First-principles data

Q: What does HSE06-D3(BJ)//r2SCAN+rVV10 give for the reaction O-H* + Ru(dmpd)2 → O-Ru(dmpd)* + Hdmpd (Ru(dmpd)2 = bis(2,4-dimethylpentadienyl)ruthenium) at a full inhibitor layer of (dimethylamino)trimethylsilane (bound by SiMe3(NMe2) + H* → SiC3H9* + C2H7N; 2.8 per nm²), less one molecule per cell, on amorphous SiO2 with 4.1 OH per nm² (1.45 nm² cell) (remark: not checked against measurements; one patch of a glass that a learned potential made; the slab has a lower form)?
A: The transition-state level, with the zero of energy at the separated reactants is 0.73 eV, the transition-state energy relative to the adsorbed state is 1.55 eV, the E_TS(inhibited) − E_TS(uninhibited), each at its best site is 0.55 eV, the ΔE_rxn (separated reactants → adsorbed products) is 0.39 eV and the reaction energy between isolated reactants and isolated products is 0.92 eV.